Computed values

Within DFT (PBEsol), KNaNiF6 (F-43m) (remark: doubtful: it includes the strain energy of another functional's geometry) is found to have an energy of mixing from K2NiF6 and Na2NiF6 in the Fm-3m structure of 9.908 meV/atom.